[r²SCAN] fcc Ir(111) substrate with a thin melt-and-quench SiOCH coating, 55×10¹⁸ atoms/m² layer, arithmetic mean of 2 samples, lateral supercell area 102 Å² (remark: a learned potential made the layer): mean interatomic distance of bonded Ir–C pairs linking added atoms and substrate = 2.00 Å, mean interatomic distance of bonded Ir–H pairs linking added atoms and substrate = 1.71 Å, mean interatomic distance of bonded Ir–Si pairs linking added atoms and substrate = 2.47 Å